Simulation summary

compound, case, method, remark, mean energy of the majority-spin Se p level in the conduction band (above the valence band edge) [eV], bottom of the majority-spin Se p level in the conduction band (above the valence band edge) [eV], top of the majority-spin Se p level in the conduction band (above the valence band edge) [eV], filling of the majority-spin Se p level in the conduction band [%], share on Se of the majority-spin Se p level in the conduction band [%]
"Se-doped β-Ga2O3 (C2/m, 4.17% of Ga sites substituted, 1.6×10²¹ cm⁻³)", "periodic supercell, dopant charge state q = 0, site next to 4 O, undoped r2SCAN cell parameters, site point group m, SOC not included", HSE06 on r²SCAN geometries, "not checked against measurements; another form is close in energy, and other methods may prefer it", 5.98, 5.58, 6.27, 0.0, 41